Calculated properties

Calculations on Y3SiC (space group No. 221) with r2SCAN yield a magnetic moment of 0.0 μB/atom.